Simulation summary

Calculations on Sr3Mn2WO9 [No. 164] with r²SCAN+U yield an average net Bader charge per Sr atom of 1.64 e, an average net Bader charge per Mn atom of 1.81 e, an average net Bader charge per W atom of 3.17 e and an average net Bader charge per O atom of -1.30 e. Calculations on Sc3TiNi4 [No. 123] with DFT-r2SCAN yield an average net Bader charge per Sc atom of 1.48 e, an average net Bader charge per Ti atom of 1.36 e and an average net Bader charge per Ni atom of -1.45 e. With DFT-r2SCAN, we obtain for Sc3Ni3Zn8 [No. 71] an average net Bader charge per Sc atom of 1.57 e, an average net Bader charge per Ni atom of -0.55 e and an average net Bader charge per Zn atom of -0.38 e. With r²SCAN+rVV10, we obtain for SrAuScTe3 [No. 62] an average net Bader charge per Sr atom of 1.49 e, an average net Bader charge per Au atom of -0.50 e, an average net Bader charge per Sc atom of 1.70 e and an average net Bader charge per Te atom of -0.90 e. With DFT-r2SCAN, we obtain for Y4Ni10Ga21 [No. 12] an average net Bader charge per Y atom of 1.61 e, an average net Bader charge per Ni atom of -0.65 e and an average net Bader charge per Ga atom of 0.00 e. With DFT-r2SCAN, we obtain for TiPt2Zn [No. 59] an average net Bader charge per Ti atom of 1.62 e, an average net Bader charge per Pt atom of -1.02 e and an average net Bader charge per Zn atom of 0.43 e. With DFT-r2SCAN, we obtain for Ta4AlC2As [No. 187] an average net Bader charge per Ta atom of 1.34 e, an average net Bader charge per Al atom of -0.18 e, an average net Bader charge per C atom of -2.01 e and an average net Bader charge per As atom of -1.17 e. With DFT-r2SCAN, we obtain for ScAuGe [P-6m2] an average net Bader charge per Sc atom of 1.63 e, an average net Bader charge per Au atom of -1.24 e and an average net Bader charge per Ge atom of -0.38 e. With DFT-r2SCAN, we obtain for Sc4ZrNi [No. 123] an average net Bader charge per Sc atom of 0.94 e, an average net Bader charge per Zr atom of -1.56 e and an average net Bader charge per Ni atom of -2.21 e. With DFT-r2SCAN, we obtain for Sc5Mg2 [I4/mmm] an average net Bader charge per Mg atom of -0.38 e. With r²SCAN+U, we obtain for trilayer nickelate La4Ni3O8 an average net Bader charge per La atom of 2.08 e, an average net Bader charge per Ni atom of 0.81 e and an average net Bader charge per O atom of -1.35 e. With DFT-r2SCAN, we obtain for RaRu2Xe5F22 [No. 69] an average net Bader charge per Ra atom of 1.85 e, an average net Bader charge per Ru atom of 2.54 e, an average net Bader charge per Xe atom of 1.26 e and an average net Bader charge per F atom of -0.60 e.